Formula, Symmetry, Functional, Lowest optical phonon at the zone centre (negative if imaginary) [cm⁻¹]
tetragonal Pt5Au, P4/mmm, EAM (force field), 42.45